- SrLaAlTiO6 (F-43m): B3LYP theoretical direct band gap 4.73 eV, theoretical E$_g$ (with SOC) 4.72 eV, volumetric mass density 5.71 g/cm3, energy relative to competing phases 57 meV/atom
- C$_2$NbV (#166): DFT (r2SCAN) volumetric mass density 6.88 g/cm3, energy relative to competing phases 84 meV/atom, energy of cohesion 7.12 eV/atom, DOS(E$_F$) 0.39 per eV per atom
- CuHf$_2$Ir(331) surface (#225): DFT (r2SCAN) E$_{vac}$ − E$_F$ 3.8 eV
- β-Ga$_2$Se$_3$ (#9): r²SCANh theoretical electronic band gap 2.2 eV [experimental value: band gap 2.04 eV (β, 77 K, indirect, electroabsorption)]
- Sr2CdPb (Fm-3m), species: N2, one step: N2: DFT (r2SCAN) energy released on N$_2$ uptake 2.34 eV per molecule, gravimetric N$_2$ uptake in the first step 1.0 %
- Fe$_3$Ge$_2$Si (#191): DFT (r2SCAN) K$_0$ 122 GPa
- FeNi$_2$Pt$_2$ (#65): DFT (r2SCAN) magnetic moment per atom 1.1 μ_B/atom
- Be$_5$P$_3$(107) surface (#119): r²SCAN+rVV10 (remark: perhaps lowered by a distortion) E$_{surf}$ 0.4 J/m2
- HfO$_4$W (#119): DFT (r2SCAN) max. atomic moment 0.82 μ_B, magnetisation μ$_{0M}$ 0.00 T, magnitude of the spin polarization at the Fermi level 0.00 %, energy change from FM to the most stable non-FM ordering -17 meV per magnetic atom
- CuIrO$_3$ (#10): DFT (r2SCAN) (remark: the magnetic order is undecided) max. atomic moment 0.50 μ_B, magnetisation μ$_{0M}$ 0.02 T, magnitude of the spin polarization at the Fermi level 23 %, energy change from FM to the most stable non-FM ordering -15 meV per magnetic atom
- In$_2$PbTe$_3$Tl$_2$ (#108): r²SCAN+rVV10 mean atomic volume 31 Å^3/atom
- Be$_2$Co$_3$V (#63): DFT (r2SCAN) K$_0$ 230 GPa
- AsC$_5$Mn$_2$Ti$_4$ (#194): DFT (r2SCAN) max. atomic moment 2.33 μ_B, magnetisation μ$_{0M}$ 0.00 T, magnitude of the spin polarization at the Fermi level 0.00 %, energy change from FM to the most stable non-FM ordering -26.7 meV per magnetic atom
- (NO2)2Zr4(NO3)(PO4)2(OH)F10 (P1): DFT (r2SCAN) G 15 GPa, E-modulus 37 GPa
- O$_6$SiZr$_2$ (#15): DFT (r2SCAN) formation energy per atom -3.5 eV/atom
- Ag$_2$CaS$_2$(211) surface (#141): DFT (r2SCAN) E$_{surf}$ 0.6 J/m2